With DFT-r2SCAN, we obtain for hexagonal VW<sub>2</sub>N<sub>3</sub> (P-62c, No. 190) (remark: doubtful: the cell and its end members may not have kept one structure) an energy of mixing from WN and VN in the P-6m2 structure of -86.18 meV/atom.

With DFT-PBEsol, we obtain for rhombohedral SrCu<sub>4</sub>P<sub>2</sub> (R-3m, No. 166) (remark: without LO-TO splitting) a highest zone-center phonon of 298 cm⁻¹.